At the rev-vdW-DF2//r2SCAN+rVV10 level, the reaction Ga* + F* + SiBr4(g) → GaBr* + SiFBr3(g) at the added Ga atom (originally bonded to 6 F) on GaF3(01-12) with one added GaF3 unit (2.01 nm² cell) (remark: not checked against measurements) shows a ΔE of ligand uptake of -0.96 eV. At the RPBE on rescaled r2SCAN geometries level, brittle cleavage along a (110) sheet of Al solutes occupying Ru lattice sites in RuAl (space group Pm-3m) (1.99 Al per nm² (1 per 4 primitive surface cells), neutral cell, cut between atomic planes 2.11 Å apart, Ru and Al outermost on both faces) (remark: not checked against measurements; may be of another magnetic state) shows a relaxed ΔW_sep per Al atom (bulk-to-surface E_seg, negative if embrittling) of -0.95 eV, a change in relaxed work of separation ΔW_sep/W_sep,0 relative to the pure crystal of -7.2 % and a relaxed W_sep (total for the two surfaces) of 3.83 J/m^2. At the HSE level, the H_i–Sn_Ge pair in zinc-blende Si0.5Ge0.5 (space group F-43m) (an ordered alloy, charge 0, spin 1/2, about C3v symmetry, nucleus: Si with 4 Ge at 2.40 to 2.41 Å and 1 H at 2.53 Å, 5.93 Å from the atom with the most spin, mean of 3 alike) (remark: this charge is never the stable one; sensitive to the k-mesh; the isotropic part lacks core polarization) shows a ²⁹Si principal hyperfine coupling constant (smallest in magnitude) of 2.19 MHz, a ²⁹Si A-tensor principal component of second-largest magnitude of 2.55 MHz and a silicon-29 hyperfine interaction along the principal axis of strongest coupling of -7.89 MHz. At the r²SCAN level, a Ga atom (bonded to 4 O; 3.89 Å from the defect) at an O vacancy (charge +2; the missing O was bonded to 2 In, 1 Ga and 1 Zn; nearest metals In at 2.3 Å, Zn at 2.3 Å, In at 2.9 Å, Ga at 2.9 Å and Ga at 3.4 Å) in amorphous In-Ga-Zn oxide (In:Ga:Zn = 2:3:1) (remark: not checked against measurements; a learned potential made the glass; without the cell's charged background, about 0.2 eV higher per unit of positive charge; with the core hole its sign may differ) shows an initial-state contribution to the Ga 1s binding energy shift from the average over Ga atoms in the defect-free film of -0.25 eV and an initial-state Ga 1s core-level shift (CLS) from the same atom's binding energy in the pristine structure of -0.05 eV. According to PBEsol on r2SCAN+rVV10 geometries, perovskite (CaTiO3)_8 containing 2 Ca-site Nd and 2 Ti-site Al (one quasi-random atomic arrangement, vanishing stress tensor, symmetry Pm, pseudo-cubic axes a, b, c from shortest to longest) (remark: not checked against measurements) has a mean Nd Born charge Z* parallel to a of 4.05 e, a site-averaged b-axis Born effective charge of neodymium of 3.83 e, a site-averaged BEC of Nd along c of 4.06 e, a mean Ca Born charge Z* parallel to a of 2.44 e, a site-averaged b-axis Born effective charge of calcium of 2.62 e and a site-averaged BEC of Ca along c of 2.51 e. At the HSE level, the Ti_Hf–In_Hf pair in m-HfO2 (charge 0, spin 1/2, about C1 symmetry, nucleus: O with 3 Hf at 2.14 to 2.22 Å and 1 Ti at 2.27 Å, 2.85 Å from the atom with the most spin) (remark: a lower, rearranged state exists) shows a ¹⁷O HFC principal value A_ii (lowest in magnitude) of -0.87 MHz, an intermediate-magnitude principal value of the ¹⁷O hyperfine tensor of -0.90 MHz, a largest-magnitude principal value of the ¹⁷O hyperfine tensor of -10.6 MHz and a core spin-polarisation contribution to A_iso(¹⁷O) of 2.46 MHz. According to harmonic transition-state theory on r2SCAN+rVV10//rev-vdW-DF2, the reaction Rh(cod)(Cp)* → Rh(Cp)* + cod* on Rh(111) precovered with 1.3 (Cp) per nm² (1.57 nm² cell, cod: 1,5-cyclooctadiene) (remark: the same calculation in rev-vdW-DF2 missed its lab check on clean surfaces' barriers; the energy of spin polarization is rev-vdW-DF2's; DFT didn't follow the whole path; the slab's lower magnetic state isn't used; may be too fast, as any rise to the separated fragments isn't counted) has a log10 of the forward rate constant in s⁻¹ at 200 °C of -3.8, a log10 of the forward rate constant in s⁻¹ at 300 °C of -0.7, a log10 of the forward rate constant in s⁻¹ at 400 °C of 1.4 and a decadic logarithm of the reactive sticking coefficient at 300 °C in the absence of blocking by the layer of -4.8. At the r²SCAN level, the 10 non-hydroxyl O atoms (those within 4 Å of the defect) at interstitial H (charge -1; as a hydroxyl; nearest metals Zn at 2.3 Å, Zn at 2.3 Å, Zn at 2.4 Å, Zn at 2.6 Å and Zn at 2.9 Å) in a-Ga-Zn-O (cation ratio Ga:Zn = 1:5) (remark: not checked against measurements; a learned potential made the glass; it may ionize in a larger cell; metals trap two of the electrons, and in HSE06 such forms are almost never as stable as charge +1; includes a lasting rearrangement of the glass; without the cell's charged background, about 0.2 eV higher per unit of positive charge) shows a mean initial-state chemical shift in O 1s binding energy with respect to the same sites in the defect-free host of 0.04 eV. At the r²SCAN level, Fe migration by the interstitial mechanism in rutile SnO2 (space group P42/mnm) (path: the lowest for long-range travel along one line, charge +3) (remark: the supercell may bias an open shell's anisotropy; not checked against measurements) shows a lowest principal component of the activation elastic dipole tensor, transition state minus the orientation average of the ground state (positive if the crystal expands) of 2.3 eV, an intermediate principal value of the saddle-point elastic dipole tensor relative to the orientation-averaged ground state (positive = expansive) of 2.3 eV and a largest principal value of the saddle-point elastic dipole tensor relative to the orientationally averaged ground-state dipole tensor (positive for lattice expansion) of 2.7 eV. According to rev-vdW-DF2, Al(CH3CH(CH2)CH3)2(EtCp) adsorbed on Al-terminated NiAl(100) (remark: a bond is so stretched that an adsorbate may be little more than its pieces; an adsorbate's ring lies on the surface, and has nearly left its metal; some starts fell apart, so it may be short-lived) has a minimum Al-Al bond length between adsorbate and surface of 2.63 Å, a shortest C-Al distance (adsorbate C, surface Al) of 2.03 Å, a longest C-C bond length in the adsorbate of 1.57 Å and a length of the longest Al-C bond within the adsorbed species of 2.01 Å. According to r²SCAN, tetragonal (P42/nmc) ZrO2 with Y on 12.5% of the cation sites and compensating vacancies on 3.12% of the O sites (clamped to the polar phase's (001) plane at 0% biaxial strain, in its own lowest orientation, one quasi-random Zr28Y4O62 cell) (remark: the same calculation in r2SCAN+rVV10 missed its lab check; the tetragonal cell is distorted, and is tetragonal only on average; linear only in small fields) has a mean static k value at fixed strain of 39.3, a static ε^S_33 in the film frame, with the fourfold axis in the film plane of 48.1, a smallest principal component of the clamped static dielectric tensor of 24.0, a middle eigenvalue of the static dielectric tensor at fixed strain of 45.5 and a largest eigenvalue of the static dielectric tensor at fixed strain of 48.2. According to HSE06 on r2SCAN geometries, an O atom (neighbours Ga at 1.86 Å (which has 4 O), Ga at 1.89 Å (5 O), Ga at 1.99 Å (4 O); 2.48 Å from the defect) at an O vacancy (charge +1; the missing O was bonded to 2 Ga and 1 Zn; nearest metals Ga at 1.6 Å, Zn at 1.8 Å, Ga at 3.1 Å, Zn at 3.3 Å and Ga at 3.5 Å) in a-Ga-Zn-O (cation ratio Ga:Zn = 2:1) (remark: a learned potential made the glass; this form is never the stable one in HSE06) has a s contribution to the local spin moment in the PAW sphere of 0.015 electrons and a p component of the local spin magnetization in the PAW sphere of 0.075 electrons. According to r2SCAN+rVV10, Sn_3 supported on the 0.5 ML (2×1) phase of O chemisorbed in the threefold hollows of W(110) (minimum-energy surface-parallel geometry) has a smallest Sn-Sn separation within the cluster of 2.98 Å, a shortest distance to a surface O atom of 2.39 Å, a total Bader charge of the cluster of 0.95 e, a net Hirshfeld spin moment of the cluster of 0.0 μB and a binding energy of the cluster to the surface, relative to the free cluster in the same frozen geometry (positive if bound) of 6.74 eV. At the transition-state theory on RPBE with r2SCAN+rVV10's prefactor level, a single Ru adatom on Au(111) with both in-plane lattice constants reduced by 3% (remark: not checked against measurements) shows a k_hop per path along the easiest direction (T = 25 °C) of 2.2e+10 s⁻¹ and a k_hop per path along the easiest direction (T = 100 °C) of 6e+10 s⁻¹. At the r2SCAN+rVV10 level, GaN(0001) at 3 F per 4 top-layer Ga, in which 5.7 N atoms per nm² have each been replaced by 3 F (A = 1.05 nm² per surface cell) (remark: a rebuilt layer, which a real surface needn't reach; the polar slab has an unscreened field) shows a VBM of the upper half of the slab vs. vacuum of -8.40 eV and a lowest empty level of the top half of the slab, measured from vacuum of -5.55 eV. At the r²SCAN level, an O atom (bonded to 1 In, 1 Ga and 1 Zn; 3.07 Å from the defect) at an O vacancy holding one H (charge -1; as H on metal; the missing O was bonded to 1 In, 1 Ga and 2 Zn; nearest metals Zn at 1.5 Å, Ga at 1.7 Å, Zn at 2.0 Å, In at 2.6 Å and Ga at 3.5 Å) in amorphous oxide with a metal composition of In:Ga:Zn = 1:3:6 (remark: such values missed their lab check; a learned potential made the glass; metals trap two of the electrons, and in HSE06 such forms are almost never as stable as charge +1; the sign means little, as η is near 1) shows a ¹⁷O QCC (C_Q) of 4.32 MHz and a quadrupolar asymmetry of 0.91.